DFT results

At the EAM (force field) level, Pd(001) (Fm$\bar{3}$m) (13.7 Å film) shows a surface energy of 1.63 J/m². Measurements on Pd (fcc, Fm-3m) find a mean surface energy of 2.1 J/m².
According to PW91, Ti-site Zr in TiGeSi (Fdd2) (25% Zr) has a density of states within about 0.4 eV of the Fermi energy of 0.360 states/eV per atom.
According to r2SCAN, gallium aluminum antimonide (Ga$_3$AlSb$_4$) (Pmm2) has a unit cell dimension a of 4.346 Å, a lattice parameter b of 8.692 Å and a unit-cell parameter c of 6.146 Å.
At the PET-OMat-S (machine-learned potential) level, a sheet of Sn$_2$SeS$_3$ shows an average in-plane Young's modulus Y$_{2D}$ of 60.02 N/m.
According to r2SCAN, cubic CdSe(110) (F$\bar{4}$3m) (13.1 Å film) (remark: doubtful: it includes the strain energy of another functional's geometry) has a surface energy of 0.36 J/m².
At the PBE level, a (010)-oriented surface of indium gallium antimonide (In$_4$GaSb$_5$) (Cm) (9.3 Å film) shows a mean nearest-neighbour distance of 2.792 Å, a height difference between the highest and lowest nuclei in the film of 7.691 Å and a separation of the closest pair of atoms of 2.676 Å.
According to rSCAN, the (110) surface of ZnTe (F-43m) (13.1 Å film) has an electron affinity of 3.52 eV. Experiment gives ZnTe (F-43m) an electron affinity of 3.5 eV (approximate value).
According to RPBE, a neutral interstitial O atom in δ-MoN (P6$_3$mc) (32-atom cell, N-rich) (remark: doubtful: it includes the strain energy of another functional's geometry) has a defect formation enthalpy ΔH$_f$ of 4.68 eV.
According to PBEsol+D3, KNO$_3$ phase IV(010) (10.6 Å film) has an ionization potential (IP) of 5.84 eV.
At the MS2 level, P-site Ge (site 2 of 2) in Na$_3$BP$_2$ (P2$_1$/c) (1 in 8) (remark: doubtful: it includes the strain energy of another functional's geometry) shows a ΔE$_{sub}$ of 2.32 eV.
According to PBEsol, intermetallic AuCd$_3$ (Pm$\bar{3}$m) has an enthalpy of formation of -0.09 eV per atom.
At the PET-OMat-S+D3(BJ) (machine-learned potential) level, TlGa3Ge4Te4 (Cm) shows a lowest ω$_{opt}$(Γ) (< 0 if imaginary) of 29.31 cm^-1.
At the PBEsol level, a neutral missing Ti atom in hafnium titanium nitride (HfTi$_2$N$_3$) (P$\bar{3}$m1) (24-atom cell) shows a density of states within about 0.4 eV of the Fermi energy of 0.332 states/eV per atom.
According to PBE, SiGeO$_4$(100) (Cmmm) (9.2 Å film) has a surface energy of 1.11 J/m².
At the PBE+D3(BJ) level, Sb substituting for Te in trigonal Te (P3221) (11.1% Sb) shows a unit cell dimension a of 4.233 Å, a unit-cell parameter c of 5.844 Å and a per-atom volume change ΔV/V$_0$ of -2.872 %.
At the PBE level, RbW2O6 (Fd-3m) shows a density ρ of 6.462 g/cm^3, a mean nearest-neighbour distance of 2.093 Å, a unit cell dimension a of 10.41 Å and a mean bond length at the Rb site for 6-fold coordination of 3.275 Å.
At the PBEsol level, the (11-20) surface of InGaAsSb (P3m1) (6.4 Å film) shows a theoretical E$_{gap}$ of 0.65 eV.
According to HSEsol, LaSiGeNbO$_8$ (I$\bar{4}$m2) has a theoretical E$_{gap}$ of 4.00 eV.
At the PBEsol level, the (001) surface of Pt (Fm-3m) (15.7 Å film) shows a mean nearest-neighbour distance of 2.748 Å, a height difference between the highest and lowest nuclei in the film of 13.59 Å and a separation of the closest pair of atoms of 2.730 Å.
According to HSE06, Ga$_4$Al$_4$P$_5$As$_3$ (P1) has a theoretical largest gap near E$_F$ of 2.097 eV and a theoretical HOMO-LUMO energy gap ΔE$_{HL}$ of 2.097 eV.
At the TPSS level, Hg2Mg5ZnS4Te4 (P1) shows a conduction-band effective mass of 0.17 m_e.
According to PBE, a Sn substitutional in rhombohedral Sb (under +1.5% of biaxial strain in the (0001) plane, 1 in 32) (remark: doubtful: it includes the strain energy of another functional's geometry) has a ΔE$_{sub}$ of 0.01 eV.
At the PBE level, baddeleyite-type HfO$_2$(001) (7.8 Å film) (remark: doubtful: the cells may differ in a second way, such as a distortion that only some of them made, so their differences needn't come from the stated change) shows an electron affinity of 2.86 eV. As measured, HfO2 (phase not stated) has an electron affinity of 2.7 eV.
At the MACE-MPA-0+D3(BJ) (machine-learned potential) level, a (11$\bar{2}$0)-oriented surface of scandium indium nitride (ScInN$_2$) (P3m1) (7.1 Å film) shows a surface energy of 1.66 J/m².